DFT results

[r²SCAN] hexagonal InNSc₂(101̄0) surface (space group P6₃/mmc, no. 194), 14.0 Å film: mean NN distance = 2.419 Å, slab thickness between the outermost nuclei = 13.24 Å, shortest interatomic distance = 2.101 Å
[r²SCAN] RbNaAgSb (space group P21/m), neutral Ag-on-Sb antisite, 32-atom cell (remark: doubtful): total spin moment ms of the cell = 0.222 μ_B, maximum site-projected spin moment = 0.008 μ_B
[rVV10] monoclinic ordered In₂S₀.₅SeTe₁.₅ (space group Cm, no. 8), Sb-on-Te substitution (site 1 of 3), 1 in 9: average DOS within approximately ±0.4 eV of the Fermi level = 0.334 states/eV per atom
[r²SCAN] monoclinic Co₃Cu₄Pt (space group P2/m, no. 10), neutral Cu antisite on the Pt site, 32-atom cell: average DOS within approximately ±0.4 eV of the Fermi level = 0.630 states/eV per atom, spin polarization P close to the Fermi level = -55.78 %, total spin moment ms of the cell = 23.28 μ_B, maximum site-projected spin moment = 2.011 μ_B